DFT results

| formula | case | method | remark | stable charge with the Fermi level at the VBM of GaN [e] | stable charge with the Fermi level at the CBM of GaN [e] |
|---|---|---|---|---|---|
| V_Al near the interface of coherently strained Al0.25Ga0.75N on GaN(0001) | in Al0.25Ga0.75N, 1.0 Å from interface 2 (GaN (000-1), N face, against Al0.25Ga0.75N), 4 N neighbours | r²SCAN | one site in one model; shallow levels aren't counted; the defect moves or rebonds away from this site | 3 | -3 |
| near-interfacial nitrogen vacancy in the HfO2/GaN(0001) system | in GaN, 1.5 Å from interface 1 (GaN (0001), Ga face, against HfO2), 4 Ga neighbours | TASK | one site in one model; shallow levels aren't counted; the defect moves or rebonds away from this site; includes a wider rearrangement of the stack | 3 | 1 |